Simulation summary

HSE run on zinc blende indium phosphide, P on the In site neighboring Mg on the In site (PIn–MgIn), charge 0, spin 1/2, about C1 symmetry, nucleus: In with 4 P at 2.54 to 2.61 Å, 6.46 Å from the atom with the most spin finished: site spin magnetisation (Voronoi-cell integration) = 0.019 electrons, s contribution to the site's PAW-sphere spin magnetisation = 0.005 electrons, p-projected spin magnetization within the atom's PAW sphere = 0.009 electrons, atomic d spin population ρ_d (PAW sphere) = 0.003 electrons
r2SCAN on HSE06 geometries run on rutile tin dioxide (space group P42/mnm, No. 136), In on the Sn site (InSn), charge +1, spin 1, about C2v symmetry, nucleus: Sn with 6 O at 2.06 to 2.07 Å, 3.73 Å from the atom with the most spin, mean of 2 alike finished: site spin magnetisation (Voronoi-cell integration) = -0.001 electrons
PBEsol on HSE06 geometries run on diamond cubic Si (space group Fd-3m), In on Si's site next to Te on Si's site, charge 0, spin 1/2, about C3v symmetry, nucleus: In with 3 Si at 2.50 Å and 1 Te at 2.85 Å, part of the defect, 4.35 Å from the atom with the most spin (remark: the cell is far too small for this state) finished: site spin magnetisation (Voronoi-cell integration) = 0.013 electrons
r2SCAN on HSE06 geometries run on monoclinic hafnium oxide (space group P21/c, No. 14), Nb on the Hf site neighboring Ca on the Hf site (NbHf–CaHf), charge 0, spin 1/2, about C1 symmetry, nucleus: Hf with 7 O at 2.04 to 2.20 Å, 2.09 Å from the atom with the most spin (remark: this charge is never the stable one) finished: site spin magnetisation (Voronoi-cell integration) = -0.018 electrons
PBEsol on HSE06 geometries run on hexagonal La2O3 (space group P-3m1), Ni on La's site, charge +1, spin 2, about Cs symmetry, nucleus: La with 7 O at 2.32 to 2.68 Å, 5.97 Å from the atom with the most spin (remark: a lower, rearranged state exists) finished: site spin magnetisation (Voronoi-cell integration) = 0.009 electrons
PBEsol on HSE06 geometries run on monoclinic zirconia (space group P21/c, No. 14), missing O atom neighboring Sr on the Zr site (VO–SrZr), charge -1, spin 1/2, on the O site with 3 Zr at a mean 2.09 Å, about C1 symmetry, nucleus: Zr with 7 O at 2.04 to 2.29 Å, 3.53 Å from the atom with the most spin finished: site spin magnetisation (Voronoi-cell integration) = 0.007 electrons
r2SCAN on HSE06 geometries run on zircon-type hafnium silicate, Y on the Hf site neighboring F on the O site (YHf–FO), charge +1, spin 1/2, about Cs symmetry, nucleus: F with 1 Si at 1.66 Å, 1 Y at 2.30 Å and 1 Hf at 2.51 Å, part of the defect, 4.33 Å from the atom with the most spin finished: site spin magnetisation (Voronoi-cell integration) = 0.000 electrons
DD-PBE0 on HSE06 geometries run on α-gallium nitride, Mn on the Ga site neighboring Al on the Ga site (MnGa–AlGa), charge 0, spin 2, about Cs symmetry, nucleus: Ga with 4 N at 1.95 Å, 3.18 Å from the atom with the most spin, mean of 2 alike finished: site spin magnetisation (Voronoi-cell integration) = 0.009 electrons
HSE run on rutile titanium dioxide, missing O atom neighboring Mg on the Ti site (VO–MgTi), charge -1, spin 1/2, about C1 symmetry, nucleus: Ti with 6 O at 1.88 to 2.02 Å, 2.93 Å from the atom with the most spin finished: site spin magnetisation (Voronoi-cell integration) = 0.049 electrons, s contribution to the site's PAW-sphere spin magnetisation = 0.001 electrons, atomic d spin population ρ_d (PAW sphere) = 0.049 electrons
HSE run on bixbyite yttrium oxide, Hf on the Y site neighboring F on the O site (HfY–FO), charge -2, spin 1, on the Y site with 6 O at a mean 2.28 Å, about C1 symmetry, nucleus: Y with 5 O at 2.26 to 2.34 Å and 1 F at 2.32 Å, 3.69 Å from the atom with the most spin finished: site spin magnetisation (Voronoi-cell integration) = 0.048 electrons, s contribution to the site's PAW-sphere spin magnetisation = 0.005 electrons, p-projected spin magnetization within the atom's PAW sphere = 0.012 electrons, atomic d spin population ρ_d (PAW sphere) = 0.016 electrons, N_f↑ − N_f↓ in the atom's PAW sphere = 0.001 electrons
HSE run on sinoite (disilicon dinitride oxide), vanadium on the Si site, charge -2, spin 3/2, about C1 symmetry, nucleus: Si with 1 O at 1.65 Å and 3 N at 1.65 to 1.76 Å, 2.99 Å from the atom with the most spin finished: site spin magnetisation (Voronoi-cell integration) = 0.019 electrons, s contribution to the site's PAW-sphere spin magnetisation = 0.003 electrons, p-projected spin magnetization within the atom's PAW sphere = 0.004 electrons, atomic d spin population ρ_d (PAW sphere) = 0.004 electrons
r2SCAN on HSE06 geometries run on zirconium silicate (space group I41/amd, No. 141), H interstitial defect (H_i), charge 0, spin 1/2, about C1 symmetry, nucleus: O with 1 Si at 1.61 Å and 2 Zr at 2.19 Å, 2.19 Å from the atom with the most spin (remark: this charge is never the stable one) finished: site spin magnetisation (Voronoi-cell integration) = 0.040 electrons
HSE run on zinc blende gallium arsenide, missing Ga atom neighboring B on the Ga site (VGa–BGa), charge -2, spin 1/2, about Cs symmetry, nucleus: Ga with 4 As at 2.45 to 2.49 Å, 5.76 Å from the atom with the most spin finished: site spin magnetisation (Voronoi-cell integration) = 0.018 electrons, s contribution to the site's PAW-sphere spin magnetisation = 0.003 electrons, p-projected spin magnetization within the atom's PAW sphere = 0.013 electrons, atomic d spin population ρ_d (PAW sphere) = 0.001 electrons
DD-PBE0 on HSE06 geometries run on beta-silicon nitride, Re on the Si site (ReSi), charge 0, spin 1/2, about Cs symmetry, nucleus: Si with 4 N at 1.72 to 1.74 Å, 3.31 Å from the atom with the most spin, mean of 2 alike finished: site spin magnetisation (Voronoi-cell integration) = 0.008 electrons
r2SCAN on HSE06 geometries run on wurtzite ZnO (space group P63mc), Cu on Zn's site next to Li on Zn's site, charge -1, spin 1/2, about Cs symmetry, nucleus: O with 3 Zn at 1.95 to 1.96 Å and 1 Cu at 2.00 Å, 2.0 Å from the atom with the most spin finished: site spin magnetisation (Voronoi-cell integration) = 0.026 electrons
PBEsol on HSE06 geometries run on 4H-SiC (space group P63mc), Be on Si's site next to N on C's site, 4H polytype, charge 0, spin 1/2, on the hexagonal site of C and the hexagonal site of Si, about Cs symmetry, nucleus: Si with 4 C at 1.86 to 1.91 Å, 1.86 Å from the atom with the most spin, mean of 2 alike finished: site spin magnetisation (Voronoi-cell integration) = 0.010 electrons